DFT results

compound & symmetry & system & functional & remark & result \\
\hline
cubic diamond (C) & - & vacancy–N complex (V_C–N_C), M_tot = 1 μ_B at q = 0, M_tot = 2 μ_B at q = -1 & HSE06 & may be a broken-symmetry spin state & configuration-coordinate difference ΔQ between the q = 0 and q = -1 equilibrium geometries 0.34 amu^½ Å; largest shift in atomic position between the relaxed 0 and -1 charge states 0.05 Å \\
4H-SiC & P63mc & interstitial C next to interstitial H, net spin 0 μB at charge +1 and 1 μB at charge 0 & r2SCAN & - & configuration-coordinate difference ΔQ between the q = +1 and q = 0 equilibrium geometries 0.68 amu^½ Å; largest shift in atomic position between the relaxed +1 and 0 charge states 0.06 Å \\
cubic Y2O3 & Ia-3 & Cu on Y's site, on the Y site with 6 O neighbours at a mean 2.28 Å, net spin 1 μB at charge -1 and 0 μB at charge -2 & r2SCAN & it has rearranged away from the named sites & configuration-coordinate difference ΔQ between the q = -1 and q = -2 equilibrium geometries 4.80 amu^½ Å; largest shift in atomic position between the relaxed -1 and -2 charge states 0.50 Å \\
hafnon (HfSiO4) & - & Si antisite on the Hf site (Si_Hf), M_tot = 0 μ_B at q = 0, M_tot = 1 μ_B at q = -1 & HSE06 & - & configuration-coordinate difference ΔQ between the q = 0 and q = -1 equilibrium geometries 5.05 amu^½ Å; largest shift in atomic position between the relaxed 0 and -1 charge states 0.44 Å \\
InGaZnO4 & P2/m, no. 10 & O–Hf complex (O_i–Hf_In), cations ordered, In site, first shell of 6 O with mean distance 2.19 Å, m_tot = 1 μB at q = 0 and 0 μB at q = -1 & HISS & one charge is never the lowest (negative U) & configuration-coordinate difference ΔQ between the q = 0 and q = -1 equilibrium geometries 3.52 amu^½ Å; largest shift in atomic position between the relaxed 0 and -1 charge states 0.23 Å \\
β-Ga2O3 & C2/m & Zn on Ga's site, on the Ga site with 4 O neighbours at a mean 1.84 Å, net spin 1 μB at charge 0 and 0 μB at charge -1, in a metastable form at charge -1 & HSE06 & - & configuration-coordinate difference ΔQ between the q = 0 and q = -1 equilibrium geometries 2.66 amu^½ Å; largest shift in atomic position between the relaxed 0 and -1 charge states 0.19 Å \\
cubic BN & - & native N interstitial (N_i), M_tot = 1 μ_B at q = 0, M_tot = 0 μ_B at q = -1 & DD-r2SCAN & - & configuration-coordinate difference ΔQ between the q = 0 and q = -1 equilibrium geometries 0.64 amu^½ Å; largest shift in atomic position between the relaxed 0 and -1 charge states 0.07 Å \\
Si-I & - & Fe–In complex (Fe_i–In_Si), M_tot = 4 μ_B at q = +1, M_tot = 3 μ_B at q = 0 & DD-r2SCAN & - & configuration-coordinate difference ΔQ between the q = +1 and q = 0 equilibrium geometries 1.20 amu^½ Å; largest shift in atomic position between the relaxed +1 and 0 charge states 0.08 Å \\